Substitutional beryllium on the silicon site in zinc-blende SiC was studied in HSE06 hybrid DFT, where its nearest-neighbor Be-C distance (charge state 0) equals 1.78 Å, its off-centre displacement of the Be atom at charge 0 equals 0.19 Å, its nearest-neighbor Be-C distance (charge state -1) equals 1.82 Å and its off-centre displacement of the Be atom at charge -1 equals 0.24 Å.